Computed values

formula & symmetry & system & theory & remark & result \\
\hline
Sr3ZrRuO7 & I4mm & - & GGA-PBE & - & volume 14.4 Å³/atom \\
ordered Al$_{0.5}$In$_{0.5}$GaS$_{3}$ & R3 & - & GW (G₀W₀@PBE) & doubtful: the step to a band edge, which was taken from another method's bands, may not hold here & calculated band gap 1.78 eV \\
Ta2TiVC4 & C2/m & - & PET-OMAD-S (machine-learned potential) & - & formation energy -0.73 eV/atom \\
CrPtRbF$_{7}$ & Cmcm & - & PBE+U & - & volume 15.7 Å³/atom \\
tetragonal CaCsIBr2 & P4/mmm & - & HSE & - & calculated smallest direct gap 5.476 eV \\
VO2 & - & sheet & WC & - & spin polarisation near the Fermi level 99.50 % \\
MoNb & P2/m & - & PBE+D2 & - & density of states within about 0.2 eV of the Fermi level 0.638 states/eV per atom \\
NbSbCl & P3m1 & - & DFT-LDA & - & density of states within about 0.2 eV of the Fermi level 0.544 states/eV per atom; mean Fermi velocity 4.163 10⁵ m/s \\
Rb2BaMgP2O8 & P-3m1 & - & HSE06@PBE & - & calculated smallest direct gap 7.393 eV \\
Bi$_{2}$Se & P$\bar{3}$m1 & biaxially strained by +3% in the (10$\bar{1}$0) plane & PET-MAD-S 1.6 (machine-learned potential) & - & energy relative to the unstrained cell 9.478 meV/atom; mean in-plane stress, positive in tension 1.524 GPa \\
CoN & F$\bar{4}$3m & - & PET-OMat-S (machine-learned potential) & - & longitudinal speed of sound in a polycrystal 6.707 km/s; transverse speed of sound in a polycrystal 2.275 km/s; elastic Debye temperature 362.6 K \\
AlGeSiO$_{6}$ & P2 & biaxially strained by -1.6% in the (001) plane & DFT-LDA & - & lattice constant a 5.117 Å; lattice constant b 5.826 Å; lattice constant c 5.314 Å; density 2.639 g/cm³; mean distance to the nearest neighbour 1.660 Å; shortest distance from Ge to its first shell of neighbours 1.722 Å \\